First-principles data

Q: What does MACE-MPA-0 (machine-learned potential) give for orthorhombic LaTaTe4 (Cmc21, #36)?
A: The E_f is -0.70 eV per atom.

Task: estimate the r2SCAN+D3(BJ)-ATM result for hexagonal KGaO2 (P63/mmc, #194).
Answer: electron band mass 0.35 m₀

Task: estimate the rVV10 result for monoclinic MnC2N2SeS (Cm, #8) (remark: not the ground state).
Answer: volume per atom 18.7 Å3/atom

Q: What does PET-OMAD-S+D3(BJ) (machine-learned potential) give for monoclinic ordered SrBr0.75Cl1.25 (Pm, #6)?
A: The shear modulus (VRH average) is 10.95 GPa, the VRH Young's modulus is 28.80 GPa, the max. Γ phonon freq. (computed cell) is 207.8 cm-1, the enthalpy of mixing ΔH_mix from the Pnma end members SrBr2 and SrCl2 is 9.564 meV per atom, the isotropic Poisson ratio (VRH) is 0.314 and the polycrystalline longitudinal sound velocity is 3.349 km s⁻¹.

Q: What does PBEsol give for trigonal Ge5Si2C (P3m1, #156) ([11-20] axis strained by +1.5%, remaining dimensions unchanged)?
A: The lowest Γ-point phonon frequency excluding acoustic modes (imaginary reported as negative) is 57.54 cm-1.

Task: estimate the PBEsol result for cubic SrMg2Y (Fm-3m, #225).
Answer: second-order elastic constant C44 28.09 GPa, Drude ħω_p (rms average over x, y and z) 3.502 eV, directionally averaged resistivity–mean free path product 14.55 10⁻¹⁶ Ω m², isotropic Poisson ratio (VRH) 0.277, polycrystalline longitudinal sound velocity 4.123 km s⁻¹ and isotropic aggregate V_S 2.289 km s⁻¹

Task: estimate the MS-B86bl result for Hf2Ta3Pt (R-3m).
Answer: D(E) averaged from about 0.2 eV below to about 0.2 eV above E_F 0.676 states/eV per atom

Q: What does HSE06 give for Zn5S2SeTe2 (R3m) (+1.5% uniaxial strain along [1-100])?
A: The a is 4.124 Å, the cell parameter along the c axis is 49.91 Å, the density is 4.963 g/cm3, the mean nearest-neighbour (NN) spacing is 2.456 Å, the shortest center-to-vertex distance in the Te coordination polyhedron is 2.585 Å and the largest Te–ligand distance in the first coordination shell is 2.659 Å.

Q: What does HSE06 give for tetragonal CuPS3 (P42/mnm, #136) (under an applied pressure of 6 GPa)?
A: The volume per atom is 18.4 Å3/atom.

Q: What does PBEsol give for rhombohedral InGa6P7 (R3m, #160) (under biaxial strain of +1% in the (0001) plane)?
A: The strain energy is 2.320 meV per atom and the mean in-plane stress (negative in compression) is 1.756 GPa.

Q: What does HSE06 give for CdV2Te4 (C2/m) (on the lattice of MgV2Te4)?
A: The maximum atom-resolved spin moment is 2.255 μ_B.

Q: What does PBEsol give for Cu3Al5 (Fmm2)?
A: The electron-phonon coupling constant λ is 0.359 and the electron mean free path at 300 K is 13.45 nm.

Q: What does HSE06 give for orthorhombic Ag2ZnSnS2Te2 (Fmm2, #42) (remark: doubtful: the gap is so narrow that the bands may be inverted)?
A: The electron band mass is 0.11 m₀.

Q: What does PBEsol give for rhombohedral CdHfN2 (R-3m, #166) (under biaxial strain of +0.8% in the (0001) plane)?
A: The lowest Γ-point phonon frequency excluding acoustic modes (imaginary reported as negative) is 62.22 cm-1, the average high-frequency dielectric constant is 9.670, the polarization-averaged long-wavelength refractive index is 3.110 and the optical birefringence (extraordinary minus ordinary) is -0.255.

Task: estimate the HSE06 result for Ba6S5Te (C2/m) (+4.5% shear strain between [001] and [010]).
Answer: calculated E_gap 2.76 eV

Q: What does r2SCAN+D3(BJ) give for monoclinic Ca2CdI2Br4 (C2/m, #12)?
A: The average distance between I and its 3 nearest neighbours is 3.053 Å and the average distance between Br and its 3 nearest neighbours is 2.882 Å.

Task: estimate the N12 result for tetragonal In4SnS3 (I4/mmm, #139).
Answer: D(E) averaged from about 0.2 eV below to about 0.2 eV above E_F 0.264 states/eV per atom

Task: estimate the HSE06 result for tetragonal CaMgSb (I4/mmm, #139).
Answer: second-order elastic constant C33 96.01 GPa, second-order elastic constant C44 26.67 GPa, isotropic Poisson ratio (VRH) 0.222, polycrystalline longitudinal sound velocity 4.750 km s⁻¹, isotropic aggregate V_S 2.839 km s⁻¹ and elastic Debye temperature θ_D 312.8 K

Task: estimate the evGW0@PBEsol result for monoclinic TeS2 (C2, #5) (under biaxial strain of +2.4% in the (100) plane).
Answer: calculated lowest direct band-gap energy E_dir 1.809 eV

Q: What does rVV10 give for tetragonal LaTiO (P4/nmm, #129)?
A: The isotropic aggregate V_S is 2.806 km s⁻¹ and the elastic Debye temperature θ_D is 354.6 K.

Task: estimate the PBEsol result for trigonal BaMnWO6 (P312, #149) (-1% axial strain in the [11-20] direction).
Answer: total magnetic moment per atom 0.33 μB/atom

Task: estimate the HISS result for tetragonal WPd4 (I4/m, #87).
Answer: volume per atom 14.6 Å3/atom

Q: What does PET-OMat-S (machine-learned potential) give for rhombohedral CsIrSe2 (R3m, #160)?
A: The volume per atom is 26.2 Å3/atom.

Q: What does rSCAN give for BP (P63/mmc) (remark: doubtful: it includes the strain energy of another functional's geometry)?
A: The energy relative to zinc blende is 1332 meV per atom.